Computed values

compound, symmetry, system, functional, remark, result
rutile SnO₂, -, "Os dopant on a Sn site, most stable configuration of each charge state", r2SCAN meta-GGA, not checked against measurements, "lowest principal value of the force dipole tensor at defect charge q = +2, Fermi level at the top of the valence band (positive when it dilates the crystal) -8.0 eV; intermediate principal value of the elastic dipole tensor (positive = expansive) for charge state +2, Fermi level at the VBM -7.0 eV; highest principal component of the elastic dipole tensor, P_max (charge state +2, Fermi level at the valence band maximum, positive for expansion of the host) -1.1 eV"
4H-SiC, -, "N dopant on a C site paired with antisite C on the Si sublattice, most stable configuration of each charge state", HSE06 hybrid DFT, not checked against measurements, "algebraically smallest eigenvalue of Pij, the elastic dipole tensor, in the 0 charge state (positive if the crystal expands) -19.4 eV; P2 (q = 0), elastic dipole tensor eigenvalue with P1 ≤ P2 ≤ P3 (positive for expansion) -17.3 eV; highest principal component of the elastic dipole tensor, P_max (charge state 0, positive for expansion of the host) 4.2 eV"
monoclinic ZrO2, P21/c, "N on O's site next to Sc on Zr's site, in its lowest form at each charge", DD-r²SCAN, the pair may not be bound; not checked against measurements, "lowest principal value of the force dipole tensor at defect charge q = -2, Fermi level at the top of the valence band (positive when it dilates the crystal) 0.8 eV; intermediate principal value of the elastic dipole tensor (positive = expansive) for charge state -2, Fermi level at the VBM 2.0 eV; highest principal component of the elastic dipole tensor, P_max (charge state -2, Fermi level at the valence band maximum, positive for expansion of the host) 10.9 eV"
AlN, -, "Ga dopant on an Al site paired with a C dopant on a N site, most stable configuration of each charge state", HSE06 hybrid DFT, not checked against measurements, "algebraically smallest eigenvalue of Pij, the elastic dipole tensor, in the 0 charge state (positive if the crystal expands) 4.1 eV; P2 (q = 0), elastic dipole tensor eigenvalue with P1 ≤ P2 ≤ P3 (positive for expansion) 9.2 eV; highest principal component of the elastic dipole tensor, P_max (charge state 0, positive for expansion of the host) 9.8 eV"
zinc-blende GaAs, F-43m, "Be on Ga's site next to interstitial H, in its lowest form at each charge", r2SCAN meta-GGA, -, "algebraically smallest eigenvalue of Pij, the elastic dipole tensor, in the 0 charge state (positive if the crystal expands) -1.7 eV; P2 (q = 0), elastic dipole tensor eigenvalue with P1 ≤ P2 ≤ P3 (positive for expansion) -1.7 eV; highest principal component of the elastic dipole tensor, P_max (charge state 0, positive for expansion of the host) 1.9 eV"
wurtzite BeO, P63mc, "interstitial Cr, in the lowest form on its migration path", HSE06 hybrid DFT, a rival form or path lies close; the supercell may bias an open shell's anisotropy; not checked against measurements, "lowest principal value of the force dipole tensor at defect charge q = +3, Fermi level at the top of the valence band (positive when it dilates the crystal) 17.9 eV; intermediate principal value of the elastic dipole tensor (positive = expansive) for charge state +3, Fermi level at the VBM 17.9 eV; highest principal component of the elastic dipole tensor, P_max (charge state +3, Fermi level at the valence band maximum, positive for expansion of the host) 44.7 eV"
GaN, -, "Ga vacancy paired with a Sn dopant on a Ga site, most stable configuration of each charge state", DD-r²SCAN, not checked against measurements, "lowest principal value of the force dipole tensor at defect charge q = -1, Fermi level at the top of the valence band (positive when it dilates the crystal) 8.4 eV; intermediate principal value of the elastic dipole tensor (positive = expansive) for charge state -1, Fermi level at the VBM 10.3 eV; highest principal component of the elastic dipole tensor, P_max (charge state -1, Fermi level at the valence band maximum, positive for expansion of the host) 12.8 eV"
theta-Al₂O₃, -, "In in an interstitial position, ground-state configuration along the migration path", HSE06 hybrid DFT, a rival form or path lies close; not checked against measurements, "lowest principal value of the force dipole tensor at defect charge q = +1, Fermi level at the top of the valence band (positive when it dilates the crystal) 29.2 eV; intermediate principal value of the elastic dipole tensor (positive = expansive) for charge state +1, Fermi level at the VBM 29.2 eV; highest principal component of the elastic dipole tensor, P_max (charge state +1, Fermi level at the valence band maximum, positive for expansion of the host) 51.1 eV"